Relaxed structures from a DFT study of HCN adsorbed on Si-terminated NbSi2(10-12) precovered with 3.9 Cl per nm²

They can include metastable forms and reference structures, such as a clean host or a free molecule. Learned potentials proposed many of the starting structures, and made any amorphous part.

A slab (CCl6HNNb27Si60), relaxed in rev-vdW-DF2 with the first 45 atoms held:
96
Lattice="14.3393 0 0 -4.658 10.7008 0 0 0 22.5" pbc="T T F"
Si 10.837 1.617 6
Si 6.56 2.243 6.037
Si -0.275 5.184 6
Si 9.787 5.81 6.037
Si 2.952 8.751 6
Si -1.325 9.377 6.037
Si 13.782 0.504 6.487
Si 2.67 4.071 6.487
Si 5.897 7.638 6.487
Nb 8.364 0.541 6.881
Si 4.105 1.081 6.863
Nb 11.592 4.108 6.881
Si 7.332 4.648 6.863
Nb 0.479 7.674 6.881
Si 10.559 8.215 6.863
Nb 0.284 2.986 7.313
Nb 3.511 6.553 7.313
Nb 6.738 10.12 7.313
Nb 1.702 0.082 7.744
Nb 4.929 3.648 7.744
Nb 8.156 7.215 7.744
Si 9.119 3.031 7.763
Si -1.993 6.598 7.763
Si 1.234 10.165 7.763
Si 12.238 1.901 8.138
Si 1.126 5.468 8.138
Si 4.353 9.035 8.138
Si 6.803 2.023 8.588
Si 2.526 2.649 8.626
Si 10.03 5.59 8.588
Si 5.753 6.216 8.626
Si -1.082 9.157 8.588
Si 8.981 9.783 8.626
Si 9.748 0.911 9.076
Si -1.364 4.478 9.076
Si 1.863 8.045 9.076
Nb 4.331 0.947 9.47
Si 0.071 1.487 9.451
Nb 7.558 4.514 9.47
Si 3.298 5.054 9.451
Nb 10.785 8.081 9.47
Si 6.525 8.621 9.451
Nb 10.589 3.393 9.901
Nb -0.523 6.96 9.901
Nb 2.704 10.526 9.901
Nb 12.006 0.488 10.286
Si 5.08 3.439 10.344
Nb 0.883 4.072 10.316
Si 8.326 6.995 10.316
Nb 4.12 7.625 10.306
Si -2.78 10.568 10.321
Si 8.228 2.289 10.701
Si 11.441 5.859 10.7
Si 0.328 9.429 10.7
Si 12.822 3.047 11.139
Si 4.946 10.19 11.135
Si 5.971 5.977 11.199
Si 1.726 6.643 11.229
Si 9.178 9.547 11.209
Si 2.686 2.441 11.264
Si 5.729 1.322 11.726
Si 8.963 4.898 11.728
Si -2.156 8.47 11.739
Nb 0.261 1.374 11.992
Nb 6.77 8.541 11.983
Si 10.479 1.863 12.128
Nb 3.542 5.011 12.059
Si -0.732 5.41 12.056
Si 2.529 9.004 12.134
Nb 3.35 0.229 12.43
Nb 6.613 3.774 12.426
Nb 9.809 7.354 12.428
Nb 0.084 7.94 12.83
Si 12.255 0.273 12.916
Nb 7.98 0.827 12.865
Nb 11.207 4.386 12.863
Si 4.489 7.745 12.917
Si 1.007 3.712 12.965
Si 4.253 2.777 13.11
Si 7.461 6.345 13.12
Si -3.655 9.907 13.124
Si 8.912 3.11 13.478
Si -2.219 6.69 13.482
Si 0.998 10.225 13.497
Si 12.902 2.598 13.553
Si 5.331 10.085 13.572
Si 1.477 5.875 13.729
N 4.169 6.352 13.828
C 3.203 5.611 14.371
Cl 3.397 1.597 14.771
Cl 6.723 5.094 14.77
Cl 9.822 8.703 14.764
H 3.473 4.878 15.149
Cl 6.721 0.452 15.158
Cl 9.945 4.045 15.165
Cl -1.179 7.572 15.175

A slab (CCl6HNNb27Si60), relaxed in rev-vdW-DF2 with the first 45 atoms held:
96
Lattice="14.3393 0 0 -4.658 10.7008 0 0 0 22.5" pbc="T T F"
Si 10.837 1.617 6
Si 6.56 2.243 6.037
Si -0.275 5.184 6
Si 9.787 5.81 6.037
Si 2.952 8.751 6
Si -1.325 9.377 6.037
Si 13.782 0.504 6.487
Si 2.67 4.071 6.487
Si 5.897 7.638 6.487
Nb 8.364 0.541 6.881
Si 4.105 1.081 6.863
Nb 11.592 4.108 6.881
Si 7.332 4.648 6.863
Nb 0.479 7.674 6.881
Si 10.559 8.215 6.863
Nb 0.284 2.986 7.313
Nb 3.511 6.553 7.313
Nb 6.738 10.12 7.313
Nb 1.702 0.082 7.744
Nb 4.929 3.648 7.744
Nb 8.156 7.215 7.744
Si 9.119 3.031 7.763
Si -1.993 6.598 7.763
Si 1.234 10.165 7.763
Si 12.238 1.901 8.138
Si 1.126 5.468 8.138
Si 4.353 9.035 8.138
Si 6.803 2.023 8.588
Si 2.526 2.649 8.626
Si 10.03 5.59 8.588
Si 5.753 6.216 8.626
Si -1.082 9.157 8.588
Si 8.981 9.783 8.626
Si 9.748 0.911 9.076
Si -1.364 4.478 9.076
Si 1.863 8.045 9.076
Nb 4.331 0.947 9.47
Si 0.071 1.487 9.451
Nb 7.558 4.514 9.47
Si 3.298 5.054 9.451
Nb 10.785 8.081 9.47
Si 6.525 8.621 9.451
Nb 10.589 3.393 9.901
Nb -0.523 6.96 9.901
Nb 2.704 10.526 9.901
Nb 12.007 0.501 10.311
Si 5.083 3.438 10.297
Nb 0.885 4.062 10.287
Si 8.305 7.003 10.32
Nb 4.123 7.617 10.323
Si -2.807 10.555 10.319
Si 8.242 2.282 10.712
Si 11.473 5.854 10.689
Si 0.336 9.433 10.7
Si 12.829 3.046 11.142
Si 6.039 6.022 11.148
Si 1.717 6.616 11.144
Si 2.672 2.425 11.235
Si 9.195 9.604 11.183
Si 4.976 10.173 11.168
Si 5.716 1.298 11.729
Si 8.97 4.881 11.675
Si -2.128 8.471 11.687
Nb 0.285 1.386 12.024
Nb 3.543 4.968 12.051
Nb 6.789 8.44 12.129
Si 2.54 9.023 12.131
Si 10.432 1.881 12.234
Si -0.683 5.418 12.205
Nb 3.337 0.219 12.395
Nb 6.537 3.746 12.372
Nb 9.749 7.408 12.441
Nb 11.204 4.41 12.829
Nb 0.094 7.941 12.828
Si 12.254 0.354 12.929
Nb 7.972 0.838 12.871
Si 1.137 3.889 12.903
Si 4.225 7.424 12.996
Si 4.195 2.72 13.097
Si -3.664 9.836 13.146
Si 8.785 3.236 13.528
Si -2.283 6.749 13.511
Si 0.979 10.241 13.493
Si 6.079 5.917 13.58
Si 5.036 9.767 13.578
Si -1.214 2.822 13.729
Si 1.928 6.314 13.743
N 8.26 7.493 13.674
C 7.102 7.357 14.282
Cl 3.31 1.577 14.747
Cl 9.94 4.147 15.133
Cl -1.147 7.628 15.144
Cl 6.664 0.497 15.155
H 6.851 7.912 15.199
Cl -0.881 2.45 15.785
Cl 2.27 5.854 15.789

A slab (CCl6HNNb27Si60), relaxed in rev-vdW-DF2 with the first 45 atoms held:
96
Lattice="14.3393 0 0 -4.658 10.7008 0 0 0 22.5" pbc="T T F"
Si 10.837 1.617 6
Si 6.56 2.243 6.037
Si -0.275 5.184 6
Si 9.787 5.81 6.037
Si 2.952 8.751 6
Si -1.325 9.377 6.037
Si 13.782 0.504 6.487
Si 2.67 4.071 6.487
Si 5.897 7.638 6.487
Nb 8.364 0.541 6.881
Si 4.105 1.081 6.863
Nb 11.592 4.108 6.881
Si 7.332 4.648 6.863
Nb 0.479 7.674 6.881
Si 10.559 8.215 6.863
Nb 0.284 2.986 7.313
Nb 3.511 6.553 7.313
Nb 6.738 10.12 7.313
Nb 1.702 0.082 7.744
Nb 4.929 3.648 7.744
Nb 8.156 7.215 7.744
Si 9.119 3.031 7.763
Si -1.993 6.598 7.763
Si 1.234 10.165 7.763
Si 12.238 1.901 8.138
Si 1.126 5.468 8.138
Si 4.353 9.035 8.138
Si 6.803 2.023 8.588
Si 2.526 2.649 8.626
Si 10.03 5.59 8.588
Si 5.753 6.216 8.626
Si -1.082 9.157 8.588
Si 8.981 9.783 8.626
Si 9.748 0.911 9.076
Si -1.364 4.478 9.076
Si 1.863 8.045 9.076
Nb 4.331 0.947 9.47
Si 0.071 1.487 9.451
Nb 7.558 4.514 9.47
Si 3.298 5.054 9.451
Nb 10.785 8.081 9.47
Si 6.525 8.621 9.451
Nb 10.589 3.393 9.901
Nb -0.523 6.96 9.901
Nb 2.704 10.526 9.901
Nb 12.014 0.495 10.297
Si 5.093 3.436 10.326
Nb 0.896 4.058 10.291
Si 8.294 7.006 10.29
Nb 4.131 7.631 10.3
Si -2.794 10.568 10.325
Si 8.222 2.284 10.707
Si 11.471 5.842 10.662
Si 0.327 9.426 10.716
Si 12.844 3.062 11.14
Si 4.959 10.15 11.12
Si 2.692 2.415 11.245
Si 1.718 6.633 11.154
Si 9.235 9.593 11.155
Si 5.936 6 11.272
Si 5.694 1.319 11.735
Si 8.937 4.874 11.733
Si -2.192 8.491 11.722
Nb 0.267 1.38 12.018
Nb 3.504 4.963 12.02
Nb 6.834 8.539 12.062
Si 10.458 1.864 12.153
Si -0.65 5.432 12.175
Si 2.601 8.989 12.186
Nb 9.811 7.321 12.33
Nb 6.573 3.768 12.439
Nb 3.285 0.217 12.476
Nb 11.215 4.387 12.81
Si 12.267 0.394 12.909
Nb 7.961 0.828 12.863
Si 1.097 3.826 12.919
Si 4.401 7.426 12.944
Nb 0.059 7.966 12.87
Si 4.216 2.775 13.133
Si 7.48 6.313 13.205
Si -3.993 9.808 13.325
Si 8.904 3.123 13.496
Si -2.271 6.702 13.464
Si 5.259 10.017 13.537
Si 0.986 10.253 13.478
Si 1.804 6.221 13.562
Si 13.094 2.794 13.741
N 8.196 7.897 13.738
C 9.355 8.459 14.27
Cl 3.326 1.575 14.761
Cl 6.623 5.217 14.864
Cl -1.303 7.7 15.148
Cl 6.683 0.506 15.152
Cl 9.986 4.037 15.152
H 9.721 8.039 15.217
Cl -0.892 2.361 15.792

A slab (CCl6HNNb27Si60), relaxed in rev-vdW-DF2 with the first 45 atoms held:
96
Lattice="14.3393 0 0 -4.658 10.7008 0 0 0 22.5" pbc="T T F"
Si 10.837 1.617 6
Si 6.56 2.243 6.037
Si -0.275 5.184 6
Si 9.787 5.81 6.037
Si 2.952 8.751 6
Si -1.325 9.377 6.037
Si 13.782 0.504 6.487
Si 2.67 4.071 6.487
Si 5.897 7.638 6.487
Nb 8.364 0.541 6.881
Si 4.105 1.081 6.863
Nb 11.592 4.108 6.881
Si 7.332 4.648 6.863
Nb 0.479 7.674 6.881
Si 10.559 8.215 6.863
Nb 0.284 2.986 7.313
Nb 3.511 6.553 7.313
Nb 6.738 10.12 7.313
Nb 1.702 0.082 7.744
Nb 4.929 3.648 7.744
Nb 8.156 7.215 7.744
Si 9.119 3.031 7.763
Si -1.993 6.598 7.763
Si 1.234 10.165 7.763
Si 12.238 1.901 8.138
Si 1.126 5.468 8.138
Si 4.353 9.035 8.138
Si 6.803 2.023 8.588
Si 2.526 2.649 8.626
Si 10.03 5.59 8.588
Si 5.753 6.216 8.626
Si -1.082 9.157 8.588
Si 8.981 9.783 8.626
Si 9.748 0.911 9.076
Si -1.364 4.478 9.076
Si 1.863 8.045 9.076
Nb 4.331 0.947 9.47
Si 0.071 1.487 9.451
Nb 7.558 4.514 9.47
Si 3.298 5.054 9.451
Nb 10.785 8.081 9.47
Si 6.525 8.621 9.451
Nb 10.589 3.393 9.901
Nb -0.523 6.96 9.901
Nb 2.704 10.526 9.901
Nb 12.007 0.508 10.3
Si 5.104 3.438 10.323
Nb 0.891 4.06 10.294
Si 8.319 7.007 10.318
Nb 4.122 7.629 10.297
Si -2.789 10.575 10.321
Si 8.223 2.291 10.703
Si 11.456 5.872 10.694
Si 0.343 9.429 10.71
Si 12.838 3.081 11.149
Si 2.7 2.426 11.241
Si 5.928 5.988 11.245
Si 1.719 6.633 11.155
Si 9.151 9.56 11.233
Si 4.948 10.2 11.154
Si 5.738 1.33 11.733
Si 8.96 4.903 11.707
Si -2.155 8.479 11.724
Nb 0.278 1.402 11.99
Nb 3.515 4.962 12
Nb 6.737 8.521 11.995
Si 10.465 1.819 12.151
Si -0.627 5.427 12.168
Si 2.595 8.99 12.17
Nb 3.36 0.228 12.426
Nb 6.603 3.791 12.428
Nb 9.815 7.366 12.409
Si 12.245 0.213 12.912
Nb 7.991 0.828 12.868
Si 1.107 3.778 12.94
Nb 11.217 4.383 12.886
Si 4.351 7.332 12.948
Nb 0.088 7.957 12.867
Si 4.238 2.778 13.122
Si 7.481 6.343 13.117
Si -3.666 9.92 13.12
Si 8.882 3.118 13.532
Si -2.228 6.696 13.458
Si 1.013 10.252 13.488
Si 1.738 6.112 13.552
Si 4.963 9.657 13.551
Si 12.888 2.474 13.703
Cl 3.379 1.576 14.757
N 9.901 3.853 14.753
Cl 6.686 5.131 14.78
Cl 9.831 8.713 14.754
C 11.086 4.187 15.038
Cl 6.696 0.493 15.167
Cl -1.219 7.588 15.173
Cl 13.331 2.138 15.766
H 11.52 4.293 16.039

A slab (CCl6HNNb27Si60), relaxed in rev-vdW-DF2 with the first 45 atoms held:
96
Lattice="14.3393 0 0 -4.658 10.7008 0 0 0 22.5" pbc="T T F"
Si 10.837 1.617 6
Si 6.56 2.243 6.037
Si -0.275 5.184 6
Si 9.787 5.81 6.037
Si 2.952 8.751 6
Si -1.325 9.377 6.037
Si 13.782 0.504 6.487
Si 2.67 4.071 6.487
Si 5.897 7.638 6.487
Nb 8.364 0.541 6.881
Si 4.105 1.081 6.863
Nb 11.592 4.108 6.881
Si 7.332 4.648 6.863
Nb 0.479 7.674 6.881
Si 10.559 8.215 6.863
Nb 0.284 2.986 7.313
Nb 3.511 6.553 7.313
Nb 6.738 10.12 7.313
Nb 1.702 0.082 7.744
Nb 4.929 3.648 7.744
Nb 8.156 7.215 7.744
Si 9.119 3.031 7.763
Si -1.993 6.598 7.763
Si 1.234 10.165 7.763
Si 12.238 1.901 8.138
Si 1.126 5.468 8.138
Si 4.353 9.035 8.138
Si 6.803 2.023 8.588
Si 2.526 2.649 8.626
Si 10.03 5.59 8.588
Si 5.753 6.216 8.626
Si -1.082 9.157 8.588
Si 8.981 9.783 8.626
Si 9.748 0.911 9.076
Si -1.364 4.478 9.076
Si 1.863 8.045 9.076
Nb 4.331 0.947 9.47
Si 0.071 1.487 9.451
Nb 7.558 4.514 9.47
Si 3.298 5.054 9.451
Nb 10.785 8.081 9.47
Si 6.525 8.621 9.451
Nb 10.589 3.393 9.901
Nb -0.523 6.96 9.901
Nb 2.704 10.526 9.901
Nb 12.007 0.492 10.293
Si 5.099 3.413 10.32
Nb 0.894 4.06 10.29
Si 8.325 7.003 10.326
Nb 4.131 7.641 10.317
Si -2.801 10.565 10.31
Si 8.226 2.29 10.698
Si 11.461 5.86 10.708
Si 0.321 9.442 10.717
Si 12.831 3.059 11.141
Si 1.735 6.621 11.14
Si 4.974 10.258 11.148
Si 2.716 2.426 11.248
Si 5.926 5.977 11.232
Si 9.154 9.557 11.256
Si 5.695 1.303 11.747
Si 8.955 4.9 11.727
Si -2.14 8.47 11.738
Nb 0.286 1.388 12.001
Nb 3.495 4.906 12.004
Nb 6.741 8.535 12.008
Si 10.505 1.859 12.208
Si -0.624 5.407 12.173
Si 2.533 8.975 12.167
Nb 3.352 0.226 12.426
Nb 6.578 3.785 12.416
Nb 9.826 7.347 12.43
Nb 7.951 0.832 12.849
Nb 0.132 7.962 12.83
Si 12.269 0.229 12.941
Si 1.152 3.813 12.912
Nb 11.206 4.403 12.87
Si 4.278 7.202 12.935
Si 7.45 6.344 13.12
Si -3.646 9.896 13.143
Si 4.257 2.751 13.239
Si 4.75 9.426 13.427
Si 12.952 2.652 13.544
Si 8.883 3.119 13.462
Si -2.175 6.696 13.486
Si 1.833 6.165 13.729
Si 1.02 10.355 13.677
N 3.647 1.547 14.329
C 4.219 0.375 14.646
Cl 6.607 5.156 14.761
Cl 9.836 8.67 14.769
Cl 9.908 4.021 15.162
Cl -1.108 7.606 15.158
Cl 4.28 10.583 15.213
H -0.926 10.459 15.416
Cl 2.183 5.793 15.786

A slab (CCl6HNNb27Si60), relaxed in rev-vdW-DF2 with the first 45 atoms held:
96
Lattice="14.3393 0 0 -4.658 10.7008 0 0 0 22.5" pbc="T T F"
Si 10.837 1.617 6
Si 6.56 2.243 6.037
Si -0.275 5.184 6
Si 9.787 5.81 6.037
Si 2.952 8.751 6
Si -1.325 9.377 6.037
Si 13.782 0.504 6.487
Si 2.67 4.071 6.487
Si 5.897 7.638 6.487
Nb 8.364 0.541 6.881
Si 4.105 1.081 6.863
Nb 11.592 4.108 6.881
Si 7.332 4.648 6.863
Nb 0.479 7.674 6.881
Si 10.559 8.215 6.863
Nb 0.284 2.986 7.313
Nb 3.511 6.553 7.313
Nb 6.738 10.12 7.313
Nb 1.702 0.082 7.744
Nb 4.929 3.648 7.744
Nb 8.156 7.215 7.744
Si 9.119 3.031 7.763
Si -1.993 6.598 7.763
Si 1.234 10.165 7.763
Si 12.238 1.901 8.138
Si 1.126 5.468 8.138
Si 4.353 9.035 8.138
Si 6.803 2.023 8.588
Si 2.526 2.649 8.626
Si 10.03 5.59 8.588
Si 5.753 6.216 8.626
Si -1.082 9.157 8.588
Si 8.981 9.783 8.626
Si 9.748 0.911 9.076
Si -1.364 4.478 9.076
Si 1.863 8.045 9.076
Nb 4.331 0.947 9.47
Si 0.071 1.487 9.451
Nb 7.558 4.514 9.47
Si 3.298 5.054 9.451
Nb 10.785 8.081 9.47
Si 6.525 8.621 9.451
Nb 10.589 3.393 9.901
Nb -0.523 6.96 9.901
Nb 2.704 10.526 9.901
Nb 12.007 0.502 10.296
Si 5.087 3.438 10.32
Nb 0.894 4.062 10.302
Si 8.322 6.997 10.322
Nb 4.12 7.618 10.302
Si -2.793 10.569 10.304
Si 8.23 2.293 10.701
Si 11.443 5.867 10.701
Si 0.335 9.425 10.706
Si 12.845 3.06 11.139
Si 1.717 6.607 11.148
Si 4.939 10.189 11.147
Si 5.927 5.984 11.23
Si 2.729 2.463 11.277
Si 9.133 9.548 11.251
Si 5.763 1.317 11.641
Si 8.96 4.894 11.729
Si -2.172 8.454 11.751
Nb 0.298 1.381 12.009
Nb 3.521 4.96 12.005
Nb 6.715 8.515 12.021
Si 10.463 1.838 12.163
Si -0.644 5.45 12.17
Si 2.555 9.055 12.166
Nb 3.331 0.224 12.377
Nb 6.57 3.775 12.413
Nb 9.802 7.35 12.432
Nb 11.218 4.365 12.818
Si 12.265 0.273 12.915
Nb 7.955 0.847 12.868
Si 4.304 7.45 12.948
Nb 0.091 7.972 12.861
Si 0.89 3.743 12.954
Si 7.453 6.317 13.109
Si -3.666 9.887 13.121
Si 4.209 2.666 13.269
Si 8.908 3.139 13.474
Si -2.225 6.661 13.492
Si 0.913 10.329 13.511
Si 2.039 6.499 13.638
Si 5.061 9.835 13.563
Si 12.945 2.587 13.752
N 2.2 4.637 13.849
C 3.442 4.086 14.19
Cl 6.624 5.113 14.765
Cl 9.826 8.682 14.768
H 4 4.623 14.964
Cl 6.648 0.621 15.148
Cl 9.979 4.021 15.149
Cl -1.181 7.581 15.166
Cl 13.304 2.249 15.817

A slab (Cl6Nb27Si60), relaxed in rev-vdW-DF2 with the first 45 atoms held:
93
Lattice="14.3393 0 0 -4.658 10.7008 0 0 0 22.5" pbc="T T F"
Si 10.837 1.617 6
Si 6.56 2.243 6.037
Si -0.275 5.184 6
Si 9.787 5.81 6.037
Si 2.952 8.751 6
Si -1.325 9.377 6.037
Si 13.782 0.504 6.487
Si 2.67 4.071 6.487
Si 5.897 7.638 6.487
Nb 8.364 0.541 6.881
Si 4.105 1.081 6.863
Nb 11.592 4.108 6.881
Si 7.332 4.648 6.863
Nb 0.479 7.674 6.881
Si 10.559 8.215 6.863
Nb 0.284 2.986 7.313
Nb 3.511 6.553 7.313
Nb 6.738 10.12 7.313
Nb 1.702 0.082 7.744
Nb 4.929 3.648 7.744
Nb 8.156 7.215 7.744
Si 9.119 3.031 7.763
Si -1.993 6.598 7.763
Si 1.234 10.165 7.763
Si 12.238 1.901 8.138
Si 1.126 5.468 8.138
Si 4.353 9.035 8.138
Si 6.803 2.023 8.588
Si 2.526 2.649 8.626
Si 10.03 5.59 8.588
Si 5.753 6.216 8.626
Si -1.082 9.157 8.588
Si 8.981 9.783 8.626
Si 9.748 0.911 9.076
Si -1.364 4.478 9.076
Si 1.863 8.045 9.076
Nb 4.331 0.947 9.47
Si 0.071 1.487 9.451
Nb 7.558 4.514 9.47
Si 3.298 5.054 9.451
Nb 10.785 8.081 9.47
Si 6.525 8.621 9.451
Nb 10.589 3.393 9.901
Nb -0.523 6.96 9.901
Nb 2.704 10.526 9.901
Nb 12.011 0.502 10.292
Si 5.089 3.424 10.312
Nb 0.893 4.059 10.297
Si 8.32 7.002 10.323
Nb 4.122 7.632 10.299
Si -2.794 10.572 10.308
Si 8.224 2.293 10.706
Si 11.447 5.868 10.701
Si 0.341 9.427 10.711
Si 12.843 3.062 11.14
Si 4.941 10.2 11.149
Si 2.728 2.444 11.225
Si 5.921 5.989 11.24
Si 1.725 6.625 11.152
Si 9.149 9.557 11.253
Si 5.716 1.359 11.709
Si 8.952 4.893 11.743
Si -2.165 8.459 11.742
Nb 0.295 1.395 12.008
Nb 3.528 4.937 12.026
Nb 6.732 8.533 12.003
Si 10.475 1.843 12.182
Si -0.628 5.42 12.162
Si 2.57 9.012 12.201
Nb 3.354 0.233 12.381
Nb 6.562 3.788 12.416
Nb 9.811 7.35 12.43
Nb 11.224 4.373 12.819
Si 12.275 0.29 12.911
Nb 7.959 0.838 12.867
Si 1.136 3.804 12.941
Si 4.346 7.386 12.934
Nb 0.09 7.969 12.874
Si 7.447 6.337 13.115
Si -3.649 9.91 13.127
Si 4.117 2.652 13.224
Si 8.901 3.133 13.485
Si 1.793 6.18 13.545
Si -2.212 6.664 13.479
Si 5.04 9.782 13.55
Si 0.944 10.322 13.517
Si 13.05 2.701 13.732
Cl 6.594 5.136 14.754
Cl 9.831 8.692 14.753
Cl 6.679 0.572 15.166
Cl 9.987 4.011 15.152
Cl -1.195 7.596 15.164
Cl -0.962 2.308 15.789
